Q: What does r²SCAN give for RaAl(BO3)F2 in P-62c?
A: The calculated electronic band gap is 6.66 eV.

Q: What does r²SCAN give for tetragonal Ca4Al2N in I4_1/amd?
A: The volume per atom is 23.9 Å^3/atom.

Task: estimate the r2SCAN + SOC result for monoclinic SbSe2 in Cm.
Answer: valence-band spin splitting 24 meV, valence-band spin-splitting coefficient α 0.62 eV Å, spin-orbit-induced spin splitting in the conduction band 14 meV and conduction-band spin-splitting constant α 0.66 eV Å

Q: What does r2SCAN+rVV10 give for rhombohedral BaHfSb2 in R-3m?
A: The ε2^inter(3 eV) is 11 and the ε2^inter(5 eV) is 8.3.

Q: What does r2SCAN+rVV10 give for monoclinic V2MoTe6 in C2/m?
A: The magnitude of ms(V) with SOC is 1.30 Bohr magnetons.

Q: What does r²SCAN give for cubic Mn2FeRu in F-43m?
A: The volume per atom is 13.6 Å^3/atom.

Q: What does HSE06 give for tetragonal Rb2TlBr5 in I4mm?
A: The calculated electronic band gap is 2.11 eV.

Task: estimate the r2SCAN+rVV10 shifted to the HSE06 gap result for orthorhombic Na2GeBr4 in Pbam.
Answer: direct absorption edge (α = 1 μm⁻¹) 3.70 eV, calculated absorption onset relative to the band gap 0.26 eV, direct absorption edge (α = 10 μm⁻¹) 4.20 eV, α at 589 nm (direct transitions only) 0.00 per μm and ideal PCE at 0.5 μm absorber thickness (direct transitions only) 0.5 %

Task: estimate the r²SCAN result for orthorhombic HoAlGe in Cmcm.
Answer: EFG Vzz (Al) -2.16 ×10²¹ V/m², asymmetry parameter of the electric field gradient at Al 0.28, absolute value of eQV_zz/h at the aluminum nucleus 7.67 MHz, max. NQR freq. (Al) 2.27 MHz, EFG Vzz (Ge) 6.24 ×10²¹ V/m² and asymmetry parameter of the electric field gradient at Ge 0.41

Q: What does r²SCAN give for tetragonal LaNi2SnAs in P4/nmm?
A: The CIE 1976 lightness is 74, the colour parameter a* is 2, the CIE b* is 4 and the CIELAB chroma C* is 5.

Q: What does r2SCAN+rVV10 shifted to the HSE06 gap give for triclinic C10H12IN3O in P-1?
A: The n (λ = 589 nm, E at 24° to a) is 1.63, the refractive index at 589 nm at 45° to the c axis is 1.96 and the n (λ = 589 nm, E at 35° to b) is 2.18.

Task: estimate the r2SCAN+U+rVV10 result for monoclinic AgCuBr3 in C2/c.
Answer: worst-axis ρ0λ 44.4 ×10⁻¹⁶ Ω m²